Q: What does PBEsol+D3(BJ)+SOC give for In2Al2PSbAs2 in Pm?
A: The formation energy is -0.18 eV per atom.

Task: estimate the hybrid DFT (HSE06) result for Co3Al2Si in P4/mmm.
Answer: formation energy -0.50 eV per atom

Task: estimate the GFN1-xTB (tight binding) result for Ti4ZrN4 in I4/m.
Answer: volume 10.4 Å³ per atom

Q: What does DFT (LDA) give for LaPtSi in I41md (under biaxial strain of -1% in the (001) plane)?
A: The density of states within about 0.2 eV of the Fermi level is 0.639 states/eV per atom, the energy relative to the unstrained cell is 2.201 meV/atom and the mean in-plane stress, positive in tension is -1.584 GPa.

Task: estimate the DFT (PBEsol) result for zincblende BN ([110]–[001] shear strain: +1.5%).
Answer: lowest optical phonon at the zone centre (negative if imaginary) 1027 cm⁻¹, mean lattice thermal conductivity at 300 K 847.4 W/(m K) and mean lattice thermal conductivity at 300 K with a single isotope of each element 1787 W/(m K)
When unstrained BN (cubic, F-43m) is measured, the thermal conductivity is 749 W/(m K) (300 K).

Q: What does r2SCAN+rVV10 give for Ge2S3 in C2/m?
A: The density of states within about 0.2 eV of the Fermi level is 0.299 states/eV per atom.

Q: What does PET-MAD-S 1.6 (machine-learned potential) give for Ga4AlN2Sb3 in R3m?
A: The lowest optical phonon at the zone centre (negative if imaginary) is 32.29 cm⁻¹.

Q: What does MS-PBEl give for Ti2Zn2NiCuAl2 in P-4m2?
A: The volume is 13.9 Å³ per atom.

Q: What does DFT (r2SCAN) give for AlB2PAs2 in Imm2 ([010] axis strained uniaxially by +1.2%) (remark: without LO-TO splitting)?
A: The highest zone-center phonon frequency is 686 cm⁻¹.

Task: estimate the DFT (r2SCAN) result for PdGe2 in Pnnm.
Answer: resistivity at 300 K 20.0 μΩ cm

Q: What does HISS give for ordered Mg0.5Zn0.5Sr in Fm-3m?
A: The volume is 34.2 Å³ per atom.

Q: What does DFT (PBEsol) give for MoCu in P21/m?
A: The volume is 13.4 Å³ per atom.

Q: What does optB88-vdW give for Rb2PdF3Br in Amm2 (remark: doubtful)?
A: The hole mass (harmonic mean over directions) is 2.442 m_e.

Task: estimate the SCAN+rVV10 result for Al2NP in R3m (under biaxial strain of -2.4% in the (0001) plane).
Answer: energy relative to the unstrained cell 14.86 meV/atom and mean in-plane stress, positive in tension -6.498 GPa

Task: estimate the RS-DDH result for CsCu3O2 in P-3m1.
Answer: calculated smallest direct gap 3.325 eV

Q: What does hybrid DFT (HSE06) give for MgCd3S3Se in Cm?
A: The calculated band gap is 2.25 eV.

Task: estimate the DFT (r2SCAN) result for MgZnS2 in P3m1 (+2% uniaxial strain along [1-100]) (remark: without LO-TO splitting).
Answer: highest zone-center phonon frequency 366 cm⁻¹

Q: What does DFT (PBEsol) give for CaTiO3 in R3c?
A: The formation energy is -3.27 eV per atom.
When CaTiO3 (Pnma) is measured, the formation enthalpy is -1660.6 kJ/mol (298 K).

Task: estimate the PET-MAD-S 1.6 (machine-learned potential) result for Sc3In2GaN6 in P3m1.
Answer: volume 14.3 Å³ per atom

Q: What does hybrid DFT (HSE06) give for CaSrSb in I4/mmm?
A: The calculated band gap is 0.00 eV.

Q: What does DFT (LDA) give for wolframite-type ScNbO4 in P2/c?
A: The volume is 11.1 Å³ per atom.

Q: What does BLYP+D3 give for alpha-O?
A: The calculated band gap is 1.20 eV.

Task: estimate the rMS-RPBEl result for ordered Sn0.25Si0.75 in Pmma ([001] axis strained uniaxially by -3%).
Answer: density of states within about 0.2 eV of the Fermi level 0.098 states/eV per atom, energy relative to the unstrained cell 6.049 meV/atom and uniaxial stress, positive in tension -2.739 GPa

Task: estimate the DFT (PBEsol) result for CaMg3Se4 in Cm (at 3 GPa) (remark: without LO-TO splitting).
Answer: highest zone-center phonon frequency 328 cm⁻¹

Q: What does PET-OMat-S (machine-learned potential) give for Ta2PtPd in Cmmm (under biaxial strain of +1% in the (001) plane) (remark: without LO-TO splitting)?
A: The highest zone-center phonon frequency is 182 cm⁻¹.

Task: estimate the hybrid DFT (HSE06) result for MgSeO4 in I-4.
Answer: formation energy -1.44 eV per atom
Experiment gives MgSeO4 (phase not stated) a formation enthalpy of -968.51 kJ/mol (298 K).

Q: What does DFT (PBEsol) give for BaInGa3 in I-4m2?
A: The elastic constant C33 is 90.25 GPa, the elastic constant C44 is 36.93 GPa, the Poisson's ratio (Hill average) is 0.248, the longitudinal speed of sound in a polycrystal is 3.745 km/s, the transverse speed of sound in a polycrystal is 2.169 km/s and the elastic Debye temperature is 250.3 K.

Task: estimate the hybrid DFT (HSE06) result for CaAu2GaGe in I4mm.
Answer: formation energy -0.49 eV per atom

Task: estimate the HSE12 result for Ge7C in Amm2 (+0.8% biaxial strain in the (001) plane).
Answer: volume 20.0 Å³ per atom

Q: What does DD-r2SCANH give for coesite (SiO2)?
A: The calculated band gap is 10.25 eV.
In the lab, SiO2 (quartz, P3121) shows a band gap of 9.0 eV (approximate).

Q: What does hybrid DFT (HSE06) give for MnPd2Pb in Fm-3m?
A: The lowest optical phonon at the zone centre (negative if imaginary) is 89.38 cm⁻¹.

Q: What does PET-OMAD-S (machine-learned potential) give for TaTi2N3 in Amm2?
A: The formation energy is -1.55 eV per atom.